Simulation summary

* lanthanum hafnium tantalum oxide (LaHfTaO₆) [Pna2₁]: DFT-HSE06 static permittivity 24.4
* Ho2Co2Al [Immm]: DFT-r2SCAN density 8.64 g/cm³, energy above competing phases 4 meV/atom, states at Fermi level 0.71 per eV per atom
* (01-12) Sc₃CSe₂ surface [P-3m1]: DFT-r2SCAN (remark: on (01−12), with the saddle 0.34 eV below the gas) barrier to splitting gaseous NH3 in r2SCAN 0.00 eV
* ordered Ba₀.₅Sr₀.₅MnO₃ [P31m]: DFT-r2SCAN energy of formation -2.60 eV/atom